{"compound": "TiMoSn", "space_group": "I4/mmm", "system": "(110) surface, 6.7 Å film", "method": "SCAN+rVV10", "electron work function [eV]": 4.5}
{"compound": "Pt5Cu6Zn", "space_group": "Immm", "method": "DFT-HSE06", "average DOS within approximately ±0.4 eV of the Fermi level [states/eV per atom]": 0.311}